Hf4SnC2Bi [P-6m2], neutral Bi-on-Sn antisite, 32-atom cell, from the pure elements by PBEsol -> ΔEf 0.7 eV